formula  method  result
Be hopping along O-Si⁴⁺-O at a Si(110)/SiO2 interface, model B (around 8: Si-O-Si 129° and 139°)  r2SCAN (CP2K, relaxed)  energy change in the hop -0.0914 eV; migration barrier 1.73 eV
C hopping along Sn(for Si⁰)-Si³⁺-NH(for O) at a Si(001)/SiO2 interface, model A (entry 1: Si-Si 2.39 Å, Si-O-Si 118°)  PET-MAD (a learned potential)  energy change in the hop 1.88 eV; migration barrier 2.29 eV
O/Pt(111) (ε = -2.5%)  r2SCAN (our DFT code, four layers)  O adsorption energy at 1/4 ML -0.955 eV; O adsorption energy from 1/4 to 1/2 ML -0.584 eV; change in work function at 1/4 ML 0.06 eV; upright O vibration at 1/4 ML 494 cm⁻¹
Bi migration along Si²⁺-O-Si³⁺ at a rough Si(001)/SiO2 interface under +6.0% strain (across site 30, Si-O-Si angle 171°)  PET-MAD (a learned potential)  energy change in the hop 0.102 eV; migration barrier 1.16 eV
O/Ru(1 ML)/Ir(111)  r2SCAN (VASP, four layers)  O adsorption energy at 1/4 ML -3.06 eV; O adsorption energy from 1/4 to 1/2 ML -2.46 eV; O adsorption energy from 1/2 to 1 ML -1.94 eV
P substituting for Si in atomic layer 1 of the interface between amorphous Co0.50Si0.50 and Si (site 1, coordinated by 1 Co and 3 Si, sample 2)  PET-MAD (a learned potential, unrelaxed)  segregation energy from the bulk -0.414 eV
Ru (10-12) GB + 2 O (interstitial, sites 1 and 3)  DFT-r2SCAN  segregation energy per defect -1.97 eV; boundary energy -2.67 J/m²; excess volume 1.21 Å; specific resistance 0.9881 fΩ m²
sample 2 of the Si/amorphous Ti0.33Si0.67 junction with Si replaced by Sb at site 1 of the film (neighbour shell of 2 Ti and 3 Si)  r2SCAN (VASP, relaxed, spin orbit: False)  segregation energy from the bulk -1.18 eV; shift of the electron barrier -0.148 eV; volume added by the dopant 14.4 Å³